formula  case  functional  remark  activation energy of the vacancy hop relative to Ta's own (barrier difference less binding) [eV]
Re_Ta substitutional defect in amorphous Ni50Ta50  averaged over sites  DFT-r2SCAN  this method missed its lab check; a learned potential made the glass; only 2 sites gave a value; sites were chosen for an easy hop of the host's atom  1.22
Hf_Ta substitutional defect in amorphous Cu50Ta50  averaged over sites  DFT-r2SCAN  this method missed its lab check; a learned potential made the glass; only 1 site gave a value; sites were chosen for an easy hop of the host's atom  -1.22
Pt on Ta's site in amorphous Ru50Ta50  mean over sites  PBEsol on r2SCAN geometries  the same calculation in r2SCAN missed its lab check; a learned potential made the glass; only 2 sites gave a value; sites were chosen for an easy hop of the host's atom  0.42